{"formula": "(11-20)-oriented calcium zirconium trioxide surface", "sg": "R3c, no. 161", "case": "slab thickness = 11.3 Å", "xc": "r2SCAN meta-GGA", "conduction band minimum below the vacuum level [eV]": 1.8}
{"formula": "(010)-oriented AgGe2As3 surface", "sg": "Cc, no. 9", "case": "slab thickness = 12.2 Å", "xc": "r2SCAN meta-GGA", "conduction band minimum below the vacuum level [eV]": 4.6}
{"formula": "(110)-oriented rocksalt lead monotelluride surface", "case": "slab thickness = 11.4 Å", "expt.": "PbTe (cubic, Fm-3m): electron affinity = 4.6 eV (298 K)", "xc": "DFT (PBEsol)", "conduction band minimum below the vacuum level [eV]": 4.3}
{"formula": "Fr2RbLuF6", "sg": "Fm-3m", "case": "(110) surface, 6.8 Å film", "xc": "r2SCAN meta-GGA", "conduction band minimum below the vacuum level [eV]": 1.2}
{"formula": "(11-20)-oriented Ba4CaTe5 surface", "sg": "R-3m, no. 166", "case": "slab thickness = 7.2 Å", "xc": "MS0", "conduction band minimum below the vacuum level [eV]": 2.4}
{"formula": "(001)-oriented zinc tantalate surface", "sg": "P4_2/mnm, no. 136", "case": "slab thickness = 9.2 Å", "xc": "OFR2", "conduction band minimum below the vacuum level [eV]": 4.6}
{"formula": "LiBiF4", "sg": "I41/a", "case": "(001) surface, 5.6 Å film", "xc": "DFT (PBEsol)", "conduction band minimum below the vacuum level [eV]": 3.2}
{"formula": "(010)-oriented InAlTe3 surface", "sg": "P2_1/c, no. 14", "case": "slab thickness = 12.2 Å", "xc": "r2SCAN meta-GGA", "conduction band minimum below the vacuum level [eV]": 4.6}